DFT results

* NbWMoS6 in P3m1, neutral S-on-W antisite, 36-atom cell: rVV10 density of states N(E) averaged over approximately EF ± 0.4 eV 0.380 states/eV per atom
* Hf2Zr5TaN8 in P1, No. 1, O-on-N substitution (site 8 of 8), on 1 of 16 sublattice sites: HSE03 density of states N(E) averaged over approximately EF ± 0.4 eV 0.234 states/eV per atom
* MgIrP in P-62m, No. 189: PBEsol density of states N(E) averaged over approximately EF ± 0.4 eV 0.263 states/eV per atom
* 1T-niobium disulfide, Ni-on-Nb substitution, on 1 of 9 sublattice sites: r2SCAN-L density of states N(E) averaged over approximately EF ± 0.4 eV 0.515 states/eV per atom